Calculated properties

| Compound | Symmetry | System | Theory | Remark | Result | experiment |
|---|---|---|---|---|---|---|
| vanadium trioxide (V2O3) | C2/m | - | BLYP | doubtful: it includes the strain energy of another functional's geometry | formation energy from the elements -2.4 eV per atom | V2O3 (hexagonal, R-3c): formation enthalpy -1218.8 kJ/mol (298 K) |
| In2Ga5As6Sb | Cm | neutral H interstitial, 42-atom cell | BEEF-vdW | doubtful | total spin moment per cell 0.290 Bohr magnetons; largest local magnetic moment (spin contribution) 0.042 Bohr magnetons | - |
| La4GeP2Se | P2/m | - | GGA-PBEsol | - | D(E) averaged from about 0.4 eV below to about 0.4 eV above E_F 0.343 states/eV per atom | - |
| Nb3WV2C6 | Pm | molybdenum at the niobium position (Mo(Nb)) (site 3 of 3), site fraction 1/6 | rMS-RPBEl | doubtful: it includes the strain energy of another functional's geometry | energy of substitution 1.5 eV | - |
| Nb2Pt3 | Immm | (001) face, 14.2 Å thick film | PET-MAD-S 1.6 (machine-learned potential) | - | surface energy γ 2.3 J m-2 | - |
| beta-HgS | F-43m | Zr substituting for Hg, 25% Zr | r²SCAN | doubtful | atomic volume change ΔΩ/Ω_0 5.981 % | - |
| TaNbO5 | Cc | neutral oxygen vacancy defect (Vac(O)) (site 5 of 5), supercell of 28 atoms | r²SCAN | - | largest local magnetic moment (spin contribution) 0.404 Bohr magnetons | - |
| lead sesquioxide (Pb2O3) | R-3 | (11-20) face, 8.6 Å thick film | HSE06 | - | CBM depth below vacuum 4.5 eV | - |